Simulation summary

At the ωB97M-V//r²SCAN+rVV10 level, the etch step (*Si)3SiH + HF(g) + H2O(g) → (*Si)2SiHF + *SiH + H2O(g) (HF breaking the Si-Si back bond, with H2O as the proton's relay) on Si(111) whose top-layer Si atoms each carry one H (1.15 nm² surface cell) (remark: not checked against measurements) shows a co-adsorption energy of both molecules before reaction (negative if bound) of -0.63 eV, a reaction energy (from the separated reactants to the separated products) of -0.33 eV, a reaction energy (from the separated reactants to the adsorbed products, before desorption) of -0.53 eV and a desorption energy of the gaseous product of 0.19 eV.
At the r²SCAN+rVV10 level, the etch step (*O)2SiF2 + HF(g) + HF(g) → (*O)SiF3 + *OH + HF(g) (HF breaking the Si-O back bond, with a second HF as the proton's relay; once the site has reacted with 1 HF) on α-cristobalite SiO2(101) with 4.9 F per nm² (1.63 nm² cell) (remark: not checked against measurements) shows a co-adsorption energy of both molecules before reaction (negative if bound) of -0.71 eV, a reaction energy (from the separated reactants to the separated products) of -0.28 eV, a reaction energy (from the separated reactants to the separated products, at the best site found) of -0.52 eV and a reaction energy (from the separated reactants to the adsorbed products, before desorption) of -0.57 eV.
At the HSE06-D3(BJ)//r²SCAN+rVV10 level, the etch step (*Ge)2(*GeH)GeH + HF(g) + H2O(g) → (*Ge)(*GeH)GeHF + *GeH + H2O(g) (HF breaking the Ge-Ge back bond, with H2O as the proton's relay) on H-terminated Ge(100)-(2×1) (one H per dimer atom) (1.28 nm² surface cell) (remark: not checked against measurements) shows a co-adsorption energy of both molecules before reaction (negative if bound) of -0.72 eV, a reaction energy (from the separated reactants to the separated products) of 0.53 eV, a reaction energy (from the separated reactants to the adsorbed products, before desorption) of 0.11 eV and a desorption energy of the gaseous product of 0.42 eV.
According to rev-vdW-DF2//r²SCAN+rVV10, the etch step (*Ge)(*GeH)(*Si)Si(OH) + H2O(g) + H2O(g) → (*Ge)(*Si)Si(OH)2 + *GeH2 + H2O(g) (H2O breaking the Si-Ge dimer bond, with a second H2O as the proton's relay) on OH/H-terminated Si0.5Ge0.5(100) (OH on Si and H on Ge in each dimer, alternating sides of the row) (central Si, starting bonds to O/Si/Ge/Ge = 1.66/2.36/2.40/2.46 Å, dissociation of the 2.46 Å bond, 1.22 nm² per cell) (remark: not checked against measurements; one random arrangement of the alloy) has a co-adsorption energy of both molecules before reaction (negative if bound) of -1.23 eV, a reaction energy (from the separated reactants to the separated products) of -0.95 eV, a reaction energy (from the separated reactants to the adsorbed products, before desorption) of -1.54 eV and a desorption energy of the gaseous product of 0.59 eV.
At the r²SCAN+rVV10 level, the etch step *In + *OH + HCl(g) + H2O(g) → *In-Cl + H2O(g) + H2O(g) (HCl turning OH into H2O, with H2O as the proton's relay, with its Cl going to In) on amorphous InGaZnO4 with 6.9 OH per nm² (1.16 nm² cell) (remark: not checked against measurements; one patch of a glass that a learned potential made; the surface is metastable, as it has a lower form) shows a co-adsorption energy of both molecules before reaction (negative if bound) of -1.03 eV, a reaction energy (from the separated reactants to the separated products) of -1.05 eV, a reaction energy (from the separated reactants to the adsorbed products, before desorption) of -2.17 eV and a desorption energy of both gaseous products of 1.12 eV.
At the r²SCAN+rVV10 level, the etch step (*N)SiF3 + H2O(g) + H2O(g) → *NH + H2O(g) + SiF3(OH)(g) (H2O breaking the last Si-N back bond, with a second H2O as the proton's relay; once the site has reacted with 2 HF; the site also has a dative bond) on β-Si3N4(0001) with a NH2 coverage of 6.0 nm⁻² and a NH coverage of 6.0 nm⁻² (1.50 nm² surface cell) (remark: not checked against measurements; the reference surface relaxed to a lower form) shows a co-adsorption energy of both molecules before reaction (negative if bound) of -1.19 eV.
According to RPBE//r²SCAN+rVV10, the reaction N-AlEt2* + NH3 + NH3 → N-AlEt(NH2)* + C2H6 + NH3 (co-reactant's ligand exchange; following N-H* + AlEt3 → N-AlEt2* + C2H6; the grafted Al is bonded to one N and one NH2 of the surface) on NH2/H-terminated AlN(10-10), with one NH2 per surface Al and one H per surface N (0.93 nm² surface cell) (remark: not checked against measurements) has a co-adsorption energy of both molecules before reaction (negative if bound) of -0.03 eV, a reaction energy (from the separated reactants to the separated products) of -1.30 eV, a reaction energy (from the separated reactants to the separated products, at the best site found) of -1.39 eV, a reaction energy (from the separated reactants to the adsorbed products, before desorption) of -1.10 eV and a desorption energy of both gaseous products of -0.21 eV.